{"compound": "the gas-phase reaction HfCpCl3 + cyclo[OSiH2OSiH2] → Hf(OSiH2OSiH2(cyclo[CHCHCHCHCH]))Cl3", "system": "second reactant: a molecular model of a siloxane ring of two Si; surface modeled: silica", "method": "transition-state theory with Eckart tunneling on PW6B95-D3(BJ)//ωB97X-D3(BJ)", "remark": "not checked against measurements", "log10 k at 100 °C (high-pressure limit, k in cm³ molecule⁻¹ s⁻¹)": -25.1, "log10 k at 200 °C (high-pressure limit, k in cm³ molecule⁻¹ s⁻¹)": -23.1, "log10 k at 300 °C (high-pressure limit, k in cm³ molecule⁻¹ s⁻¹)": -21.7, "log10 k at 400 °C (high-pressure limit, k in cm³ molecule⁻¹ s⁻¹)": -20.7}
{"compound": "the gas-phase reaction HfCl4 + SiH(OSiH3)3 → HfHCl3 + SiCl(OSiH3)3", "system": "second reactant: a molecular model of a hydride; surface modeled: silica", "method": "transition-state theory with Eckart tunneling on PBE0-D3(BJ)//ωB97X-D3(BJ)", "remark": "not checked against measurements; another of the model's groups binds in the highest saddle, which may lie too low", "log10 k at 100 °C (high-pressure limit, k in cm³ molecule⁻¹ s⁻¹)": -24.3, "log10 k at 200 °C (high-pressure limit, k in cm³ molecule⁻¹ s⁻¹)": -22.5, "log10 k at 300 °C (high-pressure limit, k in cm³ molecule⁻¹ s⁻¹)": -21.3, "log10 k at 400 °C (high-pressure limit, k in cm³ molecule⁻¹ s⁻¹)": -20.5}
{"compound": "gas-phase addition reaction of WO2Cl2 with NH3 giving WO(NH2)(OH)Cl2", "method": "transition-state theory with Eckart tunneling on PW6B95-D3(BJ)//ωB97X-D3(BJ)", "remark": "not checked against measurements; may be far slower at low pressure", "log10 k at 100 °C (high-pressure limit, k in cm³ molecule⁻¹ s⁻¹)": -23.5, "log10 k at 200 °C (high-pressure limit, k in cm³ molecule⁻¹ s⁻¹)": -21.5, "log10 k at 300 °C (high-pressure limit, k in cm³ molecule⁻¹ s⁻¹)": -20.1, "log10 k at 400 °C (high-pressure limit, k in cm³ molecule⁻¹ s⁻¹)": -19.1}
{"compound": "homogeneous gas reaction in which Mo(CO)5 oxidatively adds CH3CH2I to afford Mo(C2H5)I(CO)5", "method": "transition-state theory with Eckart tunneling on r2SCAN-D4//ωB97X-D3(BJ)", "remark": "the same calculation in ωB97M-V missed its lab check on rates; may be far slower at low pressure; backside and radical paths weren't searched", "log10 k at 100 °C (high-pressure limit, k in cm³ molecule⁻¹ s⁻¹)": -22.6, "log10 k at 200 °C (high-pressure limit, k in cm³ molecule⁻¹ s⁻¹)": -21.0, "log10 k at 300 °C (high-pressure limit, k in cm³ molecule⁻¹ s⁻¹)": -19.9, "log10 k at 400 °C (high-pressure limit, k in cm³ molecule⁻¹ s⁻¹)": -19.1}
{"compound": "the gas-phase reaction C6H5NH2 + Si(OH)(OSiH3)3 → H2O + Si(OSiH3)3(NHC6H5)", "system": "second reactant: a molecular model of a lone silanol; surface modeled: silica", "method": "transition-state theory with Eckart tunneling on ωB97M-V//ωB97X-D3(BJ)", "remark": "not checked against measurements", "log10 k at 100 °C (high-pressure limit, k in cm³ molecule⁻¹ s⁻¹)": -33.3, "log10 k at 200 °C (high-pressure limit, k in cm³ molecule⁻¹ s⁻¹)": -30.1, "log10 k at 300 °C (high-pressure limit, k in cm³ molecule⁻¹ s⁻¹)": -28.0, "log10 k at 400 °C (high-pressure limit, k in cm³ molecule⁻¹ s⁻¹)": -26.4}
{"compound": "gas-phase reaction between B(CH3)3 and atomic H yielding B(CH2)(CH3)2 and H2 by abstraction", "method": "transition-state theory with Eckart tunneling on ωB97M-V//ωB97X-D3(BJ)", "log10 k at 100 °C (high-pressure limit, k in cm³ molecule⁻¹ s⁻¹)": -13.6, "log10 k at 200 °C (high-pressure limit, k in cm³ molecule⁻¹ s⁻¹)": -12.9, "log10 k at 300 °C (high-pressure limit, k in cm³ molecule⁻¹ s⁻¹)": -12.4, "log10 k at 400 °C (high-pressure limit, k in cm³ molecule⁻¹ s⁻¹)": -12.0}
{"compound": "the gas-phase reaction HfCpCl3 + Si(OH)2(OSiH3)2 → Hf(OSi(OH)(OSiH3)2)Cl3 + CpH", "system": "second reactant: a molecular model of a geminal silanol; surface modeled: silica", "method": "transition-state theory with Eckart tunneling on ωB97M-V//ωB97X-D3(BJ)", "remark": "not checked against measurements; another of the model's groups binds in the highest saddle, which may lie too low; part of the path wasn't followed, so the barrier may be higher", "log10 k at 100 °C (high-pressure limit, k in cm³ molecule⁻¹ s⁻¹)": -23.7, "log10 k at 200 °C (high-pressure limit, k in cm³ molecule⁻¹ s⁻¹)": -22.6, "log10 k at 300 °C (high-pressure limit, k in cm³ molecule⁻¹ s⁻¹)": -21.8, "log10 k at 400 °C (high-pressure limit, k in cm³ molecule⁻¹ s⁻¹)": -21.1}
{"compound": "homogeneous gas reaction in which IrCl(CO)2 oxidatively adds H2O to afford IrH(OH)Cl(CO)2", "method": "transition-state theory with Eckart tunneling on ωB97M-V//ωB97X-D3(BJ)", "remark": "this method missed its lab check on rates; may be far slower at low pressure", "log10 k at 100 °C (high-pressure limit, k in cm³ molecule⁻¹ s⁻¹)": -18.8, "log10 k at 200 °C (high-pressure limit, k in cm³ molecule⁻¹ s⁻¹)": -17.8, "log10 k at 300 °C (high-pressure limit, k in cm³ molecule⁻¹ s⁻¹)": -17.1, "log10 k at 400 °C (high-pressure limit, k in cm³ molecule⁻¹ s⁻¹)": -16.6}
{"compound": "the gas-phase reaction Hf(CH3O)(MeCp)2(CH3) + B(OH)(OSiH3)2 → Hf(OB(OSiH3)2)(MeCp)2(CH3) + CH3OH", "system": "second reactant: a molecular model of boron's hydroxyl; surface modeled: silica", "method": "transition-state theory with Eckart tunneling on PW6B95-D3(BJ)//ωB97X-D3(BJ)", "remark": "not checked against measurements; overstated, as the saddle lies below the reactants", "log10 k at 100 °C (high-pressure limit, k in cm³ molecule⁻¹ s⁻¹)": -16.9, "log10 k at 200 °C (high-pressure limit, k in cm³ molecule⁻¹ s⁻¹)": -17.1, "log10 k at 300 °C (high-pressure limit, k in cm³ molecule⁻¹ s⁻¹)": -17.1, "log10 k at 400 °C (high-pressure limit, k in cm³ molecule⁻¹ s⁻¹)": -17.2}
{"compound": "SiBr4 + AlH3 → SiHBr3 + AlH2Br (gas-phase ligand exchange)", "method": "transition-state theory with Eckart tunneling on ωB97M-V//ωB97X-D3(BJ)", "remark": "not checked against measurements; overstated, as the saddle lies below the reactants", "log10 k at 100 °C (high-pressure limit, k in cm³ molecule⁻¹ s⁻¹)": -14.7, "log10 k at 200 °C (high-pressure limit, k in cm³ molecule⁻¹ s⁻¹)": -14.4, "log10 k at 300 °C (high-pressure limit, k in cm³ molecule⁻¹ s⁻¹)": -14.2, "log10 k at 400 °C (high-pressure limit, k in cm³ molecule⁻¹ s⁻¹)": -14.0}
{"compound": "bimolecular abstraction CuCl + CH3 → Cu + CH3Cl in the gas phase", "method": "transition-state theory with Eckart tunneling on r2SCAN-D4//ωB97X-D3(BJ)", "remark": "not checked against measurements; the pair may be trapped as a complex", "log10 k at 100 °C (high-pressure limit, k in cm³ molecule⁻¹ s⁻¹)": -15.5, "log10 k at 200 °C (high-pressure limit, k in cm³ molecule⁻¹ s⁻¹)": -14.8, "log10 k at 300 °C (high-pressure limit, k in cm³ molecule⁻¹ s⁻¹)": -14.4, "log10 k at 400 °C (high-pressure limit, k in cm³ molecule⁻¹ s⁻¹)": -14.1}
{"compound": "the gas-phase silylation AlH(CH3)2 + SiH2Cl2 → AlH(SiHCl2)(CH3) + CH4", "method": "transition-state theory with Eckart tunneling on CCSD(T)//ωB97X-D3(BJ)", "remark": "not checked against measurements", "log10 k at 100 °C (high-pressure limit, k in cm³ molecule⁻¹ s⁻¹)": -32.9, "log10 k at 200 °C (high-pressure limit, k in cm³ molecule⁻¹ s⁻¹)": -29.1, "log10 k at 300 °C (high-pressure limit, k in cm³ molecule⁻¹ s⁻¹)": -26.5, "log10 k at 400 °C (high-pressure limit, k in cm³ molecule⁻¹ s⁻¹)": -24.7}
{"compound": "gas-phase silylation Co(tmeda)Cl2 + SiH4 → Co(tmeda)(SiH3)Cl + HCl", "system": "tmeda: tetramethylethylenediamine", "method": "transition-state theory with Eckart tunneling on r2SCAN-D4//ωB97X-D3(BJ)", "remark": "not checked against measurements", "log10 k at 100 °C (high-pressure limit, k in cm³ molecule⁻¹ s⁻¹)": -31.3, "log10 k at 200 °C (high-pressure limit, k in cm³ molecule⁻¹ s⁻¹)": -27.5, "log10 k at 300 °C (high-pressure limit, k in cm³ molecule⁻¹ s⁻¹)": -24.9, "log10 k at 400 °C (high-pressure limit, k in cm³ molecule⁻¹ s⁻¹)": -23.0}
{"compound": "formation of MoO2Br and CH3Br from MoO2Br2 and CH3 via gas-phase abstraction", "method": "transition-state theory with Eckart tunneling on r2SCAN-D4//ωB97X-D3(BJ)", "remark": "not checked against measurements", "log10 k at 100 °C (high-pressure limit, k in cm³ molecule⁻¹ s⁻¹)": -20.8, "log10 k at 200 °C (high-pressure limit, k in cm³ molecule⁻¹ s⁻¹)": -18.1, "log10 k at 300 °C (high-pressure limit, k in cm³ molecule⁻¹ s⁻¹)": -16.5, "log10 k at 400 °C (high-pressure limit, k in cm³ molecule⁻¹ s⁻¹)": -15.6}
{"compound": "gas-phase addition reaction of OsO4 with CH4 giving OsO2(CH3O)(OH)", "method": "transition-state theory with Eckart tunneling on PW6B95-D3(BJ)//ωB97X-D3(BJ)", "remark": "not checked against measurements; may be far slower at low pressure", "log10 k at 100 °C (high-pressure limit, k in cm³ molecule⁻¹ s⁻¹)": -36.5, "log10 k at 200 °C (high-pressure limit, k in cm³ molecule⁻¹ s⁻¹)": -31.4, "log10 k at 300 °C (high-pressure limit, k in cm³ molecule⁻¹ s⁻¹)": -28.0, "log10 k at 400 °C (high-pressure limit, k in cm³ molecule⁻¹ s⁻¹)": -25.6}
{"compound": "the gas-phase addition MoOCl4 + SiH2Cl2 → Mo(SiH2ClO)Cl5", "method": "transition-state theory with Eckart tunneling on CCSD(T)//ωB97X-D3(BJ)", "remark": "not checked against measurements; may be far slower at low pressure; its basis overbinds saddles with such heavy atoms, so the barrier is probably too low", "log10 k at 100 °C (high-pressure limit, k in cm³ molecule⁻¹ s⁻¹)": -31.7, "log10 k at 200 °C (high-pressure limit, k in cm³ molecule⁻¹ s⁻¹)": -28.2, "log10 k at 300 °C (high-pressure limit, k in cm³ molecule⁻¹ s⁻¹)": -25.9, "log10 k at 400 °C (high-pressure limit, k in cm³ molecule⁻¹ s⁻¹)": -24.3}
{"compound": "gas-phase oxidative addition Rh(hfac)(CO)2 + H2 → RhH2(hfac)(CO)2", "system": "hfac: hexafluoroacetylacetonate", "method": "transition-state theory with Eckart tunneling on r2SCAN-D4//ωB97X-D3(BJ)", "remark": "the same calculation in ωB97M-V missed its lab check on rates; may be far slower at low pressure", "log10 k at 100 °C (high-pressure limit, k in cm³ molecule⁻¹ s⁻¹)": -23.7, "log10 k at 200 °C (high-pressure limit, k in cm³ molecule⁻¹ s⁻¹)": -21.1, "log10 k at 300 °C (high-pressure limit, k in cm³ molecule⁻¹ s⁻¹)": -19.4, "log10 k at 400 °C (high-pressure limit, k in cm³ molecule⁻¹ s⁻¹)": -18.2}
{"compound": "gas-phase reaction HN(CH3)2 + cyclo[OSiH2OSiH2] → CH3N(CH3)SiH2OSiH2OH", "system": "second reactant: a molecular model of a siloxane ring of two Si; surface modeled: silica", "method": "transition-state theory with Eckart tunneling on PW6B95-D3(BJ)//ωB97X-D3(BJ)", "remark": "not checked against measurements; overstated, as the saddle lies below the reactants", "log10 k at 100 °C (high-pressure limit, k in cm³ molecule⁻¹ s⁻¹)": -16.2, "log10 k at 200 °C (high-pressure limit, k in cm³ molecule⁻¹ s⁻¹)": -15.8, "log10 k at 300 °C (high-pressure limit, k in cm³ molecule⁻¹ s⁻¹)": -15.5, "log10 k at 400 °C (high-pressure limit, k in cm³ molecule⁻¹ s⁻¹)": -15.3}
{"compound": "the gas-phase oxidative addition RhCp + CH4 → RhH(CH3)Cp", "method": "transition-state theory with Eckart tunneling on CCSD(T)//ωB97X-D3(BJ)", "remark": "the same calculation in ωB97M-V missed its lab check on rates; needs a change of spin, so may be far slower; may be far slower at low pressure; its basis overbinds saddles with such heavy atoms, so the barrier is probably too low", "log10 of the high-pressure rate constant k∞ (cm³ molecule⁻¹ s⁻¹) on the singlet potential energy surface at T = 100 °C": -11.0, "log10 of the high-pressure rate constant k∞ (cm³ molecule⁻¹ s⁻¹) on the singlet potential energy surface at T = 200 °C": -11.3, "log10 of the high-pressure rate constant k∞ (cm³ molecule⁻¹ s⁻¹) on the singlet potential energy surface at T = 300 °C": -11.5, "log10 of the high-pressure rate constant k∞ (cm³ molecule⁻¹ s⁻¹) on the singlet potential energy surface at T = 400 °C": -11.5}
{"compound": "gas-phase oxidative addition Ru(chd)(CO)2 + H2 → RuH2(chd)(CO)2", "system": "chd: 1,3-cyclohexadiene", "method": "transition-state theory with Eckart tunneling on ωB97M-V//ωB97X-D3(BJ)", "remark": "this method missed its lab check on rates; in ωB97M-V at 300 °C it's limited by collisions, so only an upper bound; a lower saddle may exist; overstated, as the saddle lies below the reactants; may be far slower at low pressure", "log10 k at 100 °C (high-pressure limit, k in cm³ molecule⁻¹ s⁻¹)": -8.8, "log10 k at 200 °C (high-pressure limit, k in cm³ molecule⁻¹ s⁻¹)": -8.8, "log10 k at 300 °C (high-pressure limit, k in cm³ molecule⁻¹ s⁻¹)": -8.9, "log10 k at 400 °C (high-pressure limit, k in cm³ molecule⁻¹ s⁻¹)": -9.1}
{"compound": "formation of HfF3 and SiH3F from HfF4 and SiH3 via gas-phase abstraction", "method": "transition-state theory with Eckart tunneling on PBE0-D3(BJ)//ωB97X-D3(BJ)", "remark": "not checked against measurements; strong spin-orbit coupling is left out", "log10 k at 100 °C (high-pressure limit, k in cm³ molecule⁻¹ s⁻¹)": -17.9, "log10 k at 200 °C (high-pressure limit, k in cm³ molecule⁻¹ s⁻¹)": -16.8, "log10 k at 300 °C (high-pressure limit, k in cm³ molecule⁻¹ s⁻¹)": -16.1, "log10 k at 400 °C (high-pressure limit, k in cm³ molecule⁻¹ s⁻¹)": -15.5}
{"compound": "formation of MoO2Br and SiBrCl3 from MoO2Br2 and SiCl3 via gas-phase abstraction", "method": "transition-state theory with Eckart tunneling on PW6B95-D3(BJ)//ωB97X-D3(BJ)", "remark": "not checked against measurements; overstated, as the saddle lies below the reactants", "log10 k at 100 °C (high-pressure limit, k in cm³ molecule⁻¹ s⁻¹)": -13.4, "log10 k at 200 °C (high-pressure limit, k in cm³ molecule⁻¹ s⁻¹)": -13.8, "log10 k at 300 °C (high-pressure limit, k in cm³ molecule⁻¹ s⁻¹)": -14.0, "log10 k at 400 °C (high-pressure limit, k in cm³ molecule⁻¹ s⁻¹)": -14.2}
{"compound": "homogeneous gas reaction in which RhCl(CO) oxidatively adds N2H4 to afford Rh(NH2)2Cl(CO)", "method": "transition-state theory with Eckart tunneling on PBE0-D3(BJ)//ωB97X-D3(BJ)", "remark": "the same calculation in ωB97M-V missed its lab check on rates; part of the path wasn't followed, so the barrier may be higher; needs a change of spin, so may be far slower; a far lower saddle may exist; may be far slower at low pressure; another path may be far faster", "log10 k (k in cm³ molecule⁻¹ s⁻¹, 100 °C, triplet path, high-pressure limit)": -21.1, "log10 k (k in cm³ molecule⁻¹ s⁻¹, 200 °C, triplet path, high-pressure limit)": -19.5, "log10 k (k in cm³ molecule⁻¹ s⁻¹, 300 °C, triplet path, high-pressure limit)": -18.4, "log10 k (k in cm³ molecule⁻¹ s⁻¹, 400 °C, triplet path, high-pressure limit)": -17.6}
{"compound": "gas-phase protolytic ligand exchange between WF6 and CH3CH(CH3)OH forming W(CH3CH(CH3)O)F5 and HF", "method": "transition-state theory with Eckart tunneling on r2SCAN-D4//ωB97X-D3(BJ)", "remark": "the same calculation in ωB97M-V missed its lab check on rates", "log10 k at 100 °C (high-pressure limit, k in cm³ molecule⁻¹ s⁻¹)": -20.5, "log10 k at 200 °C (high-pressure limit, k in cm³ molecule⁻¹ s⁻¹)": -19.4, "log10 k at 300 °C (high-pressure limit, k in cm³ molecule⁻¹ s⁻¹)": -18.6, "log10 k at 400 °C (high-pressure limit, k in cm³ molecule⁻¹ s⁻¹)": -18.1}
{"compound": "gas-phase ligand exchange Rh(C2H4)2(acac) + AlH3 → RhH(C2H4)2 + AlH2(acac)", "system": "acac: acetylacetonate", "method": "transition-state theory with Eckart tunneling on PBE0-D3(BJ)//ωB97X-D3(BJ)", "remark": "not checked against measurements; in ωB97M-V at 300 °C it's limited by collisions, so only an upper bound; overstated, as the saddle lies below the reactants", "log10 k at 100 °C (high-pressure limit, k in cm³ molecule⁻¹ s⁻¹)": -9.4, "log10 k at 200 °C (high-pressure limit, k in cm³ molecule⁻¹ s⁻¹)": -9.3, "log10 k at 300 °C (high-pressure limit, k in cm³ molecule⁻¹ s⁻¹)": -9.3, "log10 k at 400 °C (high-pressure limit, k in cm³ molecule⁻¹ s⁻¹)": -9.2}
{"compound": "gas-phase reaction Mo(CO)5 + Si(OH)(OSiH3)3 → MoH(OSi(OSiH3)3)(CO)5", "system": "second reactant: a molecular model of a lone silanol; surface modeled: silica", "method": "transition-state theory with Eckart tunneling on ωB97M-V//ωB97X-D3(BJ)", "remark": "not checked against measurements", "log10 k at 100 °C (high-pressure limit, k in cm³ molecule⁻¹ s⁻¹)": -25.0, "log10 k at 200 °C (high-pressure limit, k in cm³ molecule⁻¹ s⁻¹)": -23.3, "log10 k at 300 °C (high-pressure limit, k in cm³ molecule⁻¹ s⁻¹)": -22.1, "log10 k at 400 °C (high-pressure limit, k in cm³ molecule⁻¹ s⁻¹)": -21.3}
{"compound": "gas-phase reaction Ru(EtCp)2 + Si(OH)(NH2)3 → Ru(OSi(NH2)3)(EtCp) + EtCpH", "system": "second reactant: a molecular model of a silanol on nitride; surface modeled: silicon nitride; EtCpH: 1-ethylcyclopentadiene", "method": "transition-state theory with Eckart tunneling on PW6B95-D3(BJ)//ωB97X-D3(BJ)", "remark": "not checked against measurements; another of the model's groups binds in the highest saddle, which may lie too low; part of the path wasn't followed, so the barrier may be higher", "log10 k at 100 °C (high-pressure limit, k in cm³ molecule⁻¹ s⁻¹)": -40.6, "log10 k at 200 °C (high-pressure limit, k in cm³ molecule⁻¹ s⁻¹)": -35.5, "log10 k at 300 °C (high-pressure limit, k in cm³ molecule⁻¹ s⁻¹)": -32.2, "log10 k at 400 °C (high-pressure limit, k in cm³ molecule⁻¹ s⁻¹)": -29.8}
{"compound": "gas-phase silylation WH2Cp2 + SiH4 → WH2(SiH3)Cp + CpH", "method": "transition-state theory with Eckart tunneling on r2SCAN-D4//ωB97X-D3(BJ)", "remark": "not checked against measurements; in ωB97M-V at 300 °C it's limited by the products' separation, so only an upper bound; a ground state's spin is unsure; needs a change of spin, so may be far slower; strong spin-orbit coupling is left out", "log10 of the high-pressure rate constant k∞ (cm³ molecule⁻¹ s⁻¹) on the singlet potential energy surface at T = 100 °C": -46.3, "log10 of the high-pressure rate constant k∞ (cm³ molecule⁻¹ s⁻¹) on the singlet potential energy surface at T = 200 °C": -37.5, "log10 of the high-pressure rate constant k∞ (cm³ molecule⁻¹ s⁻¹) on the singlet potential energy surface at T = 300 °C": -31.8, "log10 of the high-pressure rate constant k∞ (cm³ molecule⁻¹ s⁻¹) on the singlet potential energy surface at T = 400 °C": -27.8}
{"compound": "gas-phase reaction MoF6 + SiH(NH2)3 → MoHF5 + SiF(NH2)3", "system": "second reactant: a molecular model of a hydride on nitride; surface modeled: silicon nitride", "method": "transition-state theory with Eckart tunneling on ωB97M-V//ωB97X-D3(BJ)", "remark": "not checked against measurements", "log10 k at 100 °C (high-pressure limit, k in cm³ molecule⁻¹ s⁻¹)": -19.3, "log10 k at 200 °C (high-pressure limit, k in cm³ molecule⁻¹ s⁻¹)": -18.3, "log10 k at 300 °C (high-pressure limit, k in cm³ molecule⁻¹ s⁻¹)": -17.7, "log10 k at 400 °C (high-pressure limit, k in cm³ molecule⁻¹ s⁻¹)": -17.2}
{"compound": "gas-phase addition reaction of MoO2F2 with SiH4 giving Mo(SiH3O)(OH)F2", "method": "transition-state theory with Eckart tunneling on PBE0-D3(BJ)//ωB97X-D3(BJ)", "remark": "not checked against measurements; needs a change of spin, so may be far slower; may be far slower at low pressure; a path in another spin may be far faster", "log10 of the high-pressure rate constant k∞ (cm³ molecule⁻¹ s⁻¹) on the singlet potential energy surface at T = 100 °C": -33.9, "log10 of the high-pressure rate constant k∞ (cm³ molecule⁻¹ s⁻¹) on the singlet potential energy surface at T = 200 °C": -29.7, "log10 of the high-pressure rate constant k∞ (cm³ molecule⁻¹ s⁻¹) on the singlet potential energy surface at T = 300 °C": -26.8, "log10 of the high-pressure rate constant k∞ (cm³ molecule⁻¹ s⁻¹) on the singlet potential energy surface at T = 400 °C": -24.8}
{"compound": "gas-phase reaction Ti(N(CH3)2)4 + Si(NH2)4 → Ti(NHSi(NH2)3)(N(CH3)2)3 + HN(CH3)2", "system": "second reactant: a molecular model of an amino group; surface modeled: silicon nitride", "method": "transition-state theory with Eckart tunneling on PW6B95-D3(BJ)//ωB97X-D3(BJ)", "remark": "not checked against measurements; another of the model's groups binds in the highest saddle, which may lie too low", "log10 k at 100 °C (high-pressure limit, k in cm³ molecule⁻¹ s⁻¹)": -20.9, "log10 k at 200 °C (high-pressure limit, k in cm³ molecule⁻¹ s⁻¹)": -20.1, "log10 k at 300 °C (high-pressure limit, k in cm³ molecule⁻¹ s⁻¹)": -19.5, "log10 k at 400 °C (high-pressure limit, k in cm³ molecule⁻¹ s⁻¹)": -19.0}
{"compound": "the gas-phase reaction HfCpCl3 + SiF(OSiH3)3 → HfCl3F + Si(OSiH3)3(cyclo[CHCHCHCHCH])", "system": "second reactant: a molecular model of a fluoride; surface modeled: silica", "method": "transition-state theory with Eckart tunneling on ωB97M-V//ωB97X-D3(BJ)", "remark": "not checked against measurements", "log10 k at 100 °C (high-pressure limit, k in cm³ molecule⁻¹ s⁻¹)": -41.1, "log10 k at 200 °C (high-pressure limit, k in cm³ molecule⁻¹ s⁻¹)": -36.1, "log10 k at 300 °C (high-pressure limit, k in cm³ molecule⁻¹ s⁻¹)": -32.7, "log10 k at 400 °C (high-pressure limit, k in cm³ molecule⁻¹ s⁻¹)": -30.4}